{"compound": "Ta2O5", "space_group": "#65", "system": "-0.8% [001] uniaxial strain", "method": "PBE", "largest O–ligand distance in the first coordination shell [Å]": 2.229, "average strain perpendicular to the loading direction [%]": 0.056}
{"compound": "WP", "space_group": "#225", "system": "under an applied pressure of 2.5 GPa", "method": "PBEsol", "density of states within about 0.2 eV of the Fermi energy [states/eV per atom]": 1.048, "enthalpy difference with respect to the WC-type structure [meV/atom]": 840.0}
{"compound": "Ba2ZrTiO6", "space_group": "#225", "method": "GW (G0W0 from PBE)", "calculated minimum direct energy gap [eV]": 3.796}
{"compound": "Cd8S7Se", "space_group": "#156", "method": "LDA", "atomic volume [A^3/atom]": 24.4}
{"compound": "NbSiC2", "space_group": "#156", "system": "-1.5% [1-100] uniaxial strain", "method": "PBEsol", "lattice parameter along the a axis [Å]": 3.154, "c lattice constant [Å]": 16.56, "mass density [g/cm3]": 5.016, "average nearest-neighbour interatomic distance [Å]": 1.947, "d_min(Nb–first shell) [Å]": 2.028, "largest Nb–ligand distance in the first coordination shell [Å]": 2.163}
{"compound": "InGaAlSb3", "space_group": "P3m1", "method": "PBE", "stiffness matrix element C44 [GPa]": 21.88, "Hill-averaged Poisson ratio": 0.262, "theoretical Vickers hardness (Hv, empirical model) [GPa]": 3.655, "longitudinal sound velocity vl (polycrystalline) [km s⁻¹]": 3.890, "transverse sound velocity vt of the polycrystalline aggregate [km s⁻¹]": 2.210, "ΘD (elastic) [K]": 229.9}
{"compound": "Mo6Cr7", "space_group": "#166", "method": "TPSS", "density of states within about 0.4 eV of the Fermi energy [states/eV per atom]": 1.149}
{"compound": "Mo3ReS5Se3", "space_group": "Pm", "system": "-1.5% biaxial strain in the (001) plane", "method": "optB86b-vdW", "remark": "doubtful: the cell may not be fully relaxed", "density of states within about 0.4 eV of the Fermi energy [states/eV per atom]": 0.257}